Relaxed structures from a DFT study of the aqueous cleavage of the Ge-Si bond of GeH2(SiH3)-SiH3 (a cluster model of SiGe) by F⁻; no further explicit waters

They can include metastable forms and fragments. Learned potentials proposed many of the starting structures.

The reactants' complex (1 F, 1 Ge, 8 H and 2 Si atoms, charge -1, singlet), relaxed in B3LYP-D4 in a continuum of water:
12
pbc="F F F"
Si -0.347 0.928 -1.767
Ge 0.979 0.371 0.142
Si 0.209 -1.64 1.18
F -2.455 1.736 1.935
H -1.776 1.065 -1.382
H -0.235 -0.146 -2.789
H 0.104 2.207 -2.376
H 2.447 0.18 -0.302
H 0.952 1.532 1.159
H 1.019 -1.962 2.385
H 0.315 -2.774 0.225
H -1.212 -1.496 1.589

The products' complex (1 F, 1 Ge, 8 H and 2 Si atoms, charge -1, singlet), relaxed in B3LYP-D4 in a continuum of water:
12
pbc="F F F"
Si 1.327 -0.873 0.066
Ge -0.578 -0.142 1.303
Si -1.301 1.3 -1.945
F -0.065 -0.606 3.039
H 2.069 0.288 -0.478
H 0.907 -1.772 -1.035
H 2.228 -1.629 0.979
H -1.87 -0.972 1.219
H -0.813 1.357 1.533
H -0.274 2.243 -1.311
H -0.252 0.441 -2.66
H -1.378 0.365 -0.71
